| compound | space group | functional | result |
|---|---|---|---|
| K3Ni2O4 | Cmcm, orthorhombic | PBE | largest atomic magnetic moment 0.35 μB; μ_0M 0.08 T; abs(P(E_F)) 100 %; energy change from FM to the most stable non-FM ordering 1 meV per magnetic atom |
| AuLuPbSe3 | Cmcm, orthorhombic | rev-vdW-DF2 | mean atomic volume 26.7 Å^3/atom |
| strontium monoaluminate | P21, monoclinic | r2SCAN | net spin moment 0.00 μB per atom |
| Cs2F4Hg | I4/mmm, tetragonal | G0W0 with spin-orbit coupling | calculated bandgap 4.79 eV |
| NaMn2AsTe | I41md | r2SCAN+rVV10 | mass per unit volume 4.56 g/cm^3; E_hull (compound itself excluded from the hull) 36 meV/atom; cohesive energy per atom 3.36 eV atom⁻¹ |
| YbIr | Pm-3m | PBE | mass per unit volume 15.64 g/cm^3; E_hull (compound itself excluded from the hull) 148 meV/atom; cohesive energy per atom 4.94 eV atom⁻¹; density of states at the Fermi level 2.46 per eV per atom |
| CuNaTe2Zn | R3m, rhombohedral | r2SCAN | mass per unit volume 5.31 g/cm^3; E_hull (compound itself excluded from the hull) 76 meV/atom; cohesive energy per atom 2.72 eV atom⁻¹ |
| AgO5Se2 | P21, monoclinic | the learned potential PET-MAD, at its own relaxed structure and not DFT's | equilibrium volume predicted by a machine-learned interatomic potential 17.19 Å^3/atom; MLIP formation energy (MLIP-relaxed structures) -0.538 eV atom⁻¹; energy relative to competing phases from a machine-learning potential at its own optimized geometries 92 meV/atom |